{"formula": "tetragonal Ag2InBS4", "sg": "I-4", "xc": "PBEsol+D3(BJ)", "remark": "doubtful: it includes the strain energy of another functional's geometry", "heat of formation [eV/atom]": -0.4}
{"formula": "Tl3Ga3S3Te2Se", "sg": "P31m", "xc": "DFT (r2SCAN)", "remark": "doubtful: it includes the strain energy of another functional's geometry", "heat of formation [eV/atom]": -0.3}
{"formula": "trigonal VTe2", "sg": "P-3m1", "xc": "MACE-MPA-0 (machine-learned potential)", "remark": "doubtful: it includes the strain energy of another functional's geometry", "heat of formation [eV/atom]": -0.3}
{"formula": "tetragonal KN3", "sg": "I4/mcm", "xc": "DFT (PBEsol)", "heat of formation [eV/atom]": -0.2, "experiment": "formation enthalpy -0.33 kcal/mol"}
{"formula": "tetragonal RbK4CuO2S", "sg": "P4/mmm", "xc": "hybrid DFT (HSE06)", "heat of formation [eV/atom]": -1.1}
{"formula": "tetragonal CsRb3Te2", "sg": "P-4m2", "xc": "r2SCAN-L", "heat of formation [eV/atom]": -1.2}
{"formula": "orthorhombic B5N4As", "sg": "Imm2", "xc": "RPA@r2SCAN", "heat of formation [eV/atom]": -0.6}
{"formula": "Ni2As", "sg": "Fm-3m", "xc": "GAM", "heat of formation [eV/atom]": 0.0}